{"formula": "NbSbF10", "sg": "P-1", "xc": "r2SCAN+rVV10", "highest phonon frequency [cm-1]": 780, "highest longitudinal phonon frequency at gamma [cm-1]": 780, "mean phonon frequency [cm-1]": 312, "Debye temperature of the mean phonon frequency [K]": 599, "widest phonon gap [cm-1]": 160, "zero point energy [meV/atom]": 58.1}
{"formula": "BeZn3S4", "sg": "P-43m", "xc": "r2SCAN", "highest phonon frequency [cm-1]": 531, "highest longitudinal phonon frequency at gamma [cm-1]": 530, "mean phonon frequency [cm-1]": 256, "Debye temperature of the mean phonon frequency [K]": 491, "widest phonon gap [cm-1]": 115, "zero point energy [meV/atom]": 47.6}
{"formula": "Pt5MgAs", "sg": "P4/mmm", "xc": "r2SCAN", "highest phonon frequency [cm-1]": 280, "mean phonon frequency [cm-1]": 145, "Debye temperature of the mean phonon frequency [K]": 278, "widest phonon gap [cm-1]": 14, "zero point energy [meV/atom]": 26.9, "isochoric specific heat at 298 K [J/(g K)]": 0.155}
{"formula": "DyCuCd", "sg": "P-62m", "xc": "r2SCAN", "highest phonon frequency [cm-1]": 195, "mean phonon frequency [cm-1]": 107, "Debye temperature of the mean phonon frequency [K]": 204, "widest phonon gap [cm-1]": 25, "zero point energy [meV/atom]": 19.8, "isochoric specific heat at 298 K [J/(g K)]": 0.216}
{"formula": "Rb2USi4O12", "sg": "P-1", "xc": "r2SCAN", "highest phonon frequency [cm-1]": 1186, "highest longitudinal phonon frequency at gamma [cm-1]": 1186, "mean phonon frequency [cm-1]": 448, "Debye temperature of the mean phonon frequency [K]": 860, "widest phonon gap [cm-1]": 71, "zero point energy [meV/atom]": 83.4}
{"formula": "TiTaP3O12", "sg": "R3c", "xc": "r2SCAN", "highest phonon frequency [cm-1]": 1279, "mean phonon frequency [cm-1]": 507, "Debye temperature of the mean phonon frequency [K]": 973, "widest phonon gap [cm-1]": 281, "zero point energy [meV/atom]": 94.3, "isochoric specific heat at 298 K [J/(g K)]": 0.527}
{"formula": "C7H2NBr2Cl", "sg": "P21/m", "xc": "r2SCAN+rVV10", "highest phonon frequency [cm-1]": 3210, "mean phonon frequency [cm-1]": 782, "Debye temperature of the mean phonon frequency [K]": 1499, "widest phonon gap [cm-1]": 917, "zero point energy [meV/atom]": 145.4, "isochoric specific heat at 298 K [J/(g K)]": 0.585}
{"formula": "CuAu-ordered AlGaN2", "xc": "r2SCAN", "highest phonon frequency [cm-1]": 835, "highest longitudinal phonon frequency at gamma [cm-1]": 835, "mean phonon frequency [cm-1]": 476, "Debye temperature of the mean phonon frequency [K]": 914, "widest phonon gap [cm-1]": 70, "zero point energy [meV/atom]": 88.6}
{"formula": "Cs3AuSi4", "sg": "Pmmn", "xc": "r2SCAN", "highest phonon frequency [cm-1]": 468, "mean phonon frequency [cm-1]": 155, "Debye temperature of the mean phonon frequency [K]": 297, "widest phonon gap [cm-1]": 93, "zero point energy [meV/atom]": 28.7, "isochoric specific heat at 298 K [J/(g K)]": 0.262}
{"formula": "TmSO5H", "sg": "P21/c", "xc": "r2SCAN", "highest phonon frequency [cm-1]": 3754, "mean phonon frequency [cm-1]": 632, "Debye temperature of the mean phonon frequency [K]": 1212, "widest phonon gap [cm-1]": 2421, "zero point energy [meV/atom]": 117.5, "isochoric specific heat at 298 K [J/(g K)]": 0.438}
{"formula": "Ni2Li3SbO6", "sg": "C2/m", "xc": "r2SCAN+U", "highest phonon frequency [cm-1]": 675, "highest longitudinal phonon frequency at gamma [cm-1]": 675, "mean phonon frequency [cm-1]": 358, "Debye temperature of the mean phonon frequency [K]": 687, "widest phonon gap [cm-1]": 0, "zero point energy [meV/atom]": 66.6}
{"formula": "AgSe3I", "sg": "Pmna", "xc": "r2SCAN+rVV10", "highest phonon frequency [cm-1]": 267, "mean phonon frequency [cm-1]": 113, "Debye temperature of the mean phonon frequency [K]": 217, "widest phonon gap [cm-1]": 35, "zero point energy [meV/atom]": 21.0, "isochoric specific heat at 298 K [J/(g K)]": 0.255}